Computed values

## Ac2O3 (space group P-3m1), -2% biaxial strain in the (0001) plane
DFT (PBEsol) results
harmonic average of the effective mass of holes over crystal directions: 1.126 m₀
energy relative to the unstrained structure: 10.28 meV per atom
average in-plane stress (tensile positive): -4.614 GPa

## MgLa2GeO6 (space group R-3)
DFT (LDA) results
remark: doubtful
harmonic average of the effective mass of holes over crystal directions: 1.642 m₀

## HgZn3S4 (space group P3m1), +2% biaxial strain in the (0001) plane
DFT (LDA) results
harmonic average of the effective mass of holes over crystal directions: 0.326 m₀

## triclinic C8H26Al2N4 (space group P-1)
r2SCAN+D4 results
remark: doubtful: the cell isn't fully relaxed
harmonic average of the effective mass of holes over crystal directions: 2.987 m₀